Calculated properties

CuGaGe (space group F-43m) by r²SCAN => V/N 16.3 Å³/atom
cadmium tin nitride (space group I-42d) by HSE06 => V/N 15.5 Å³/atom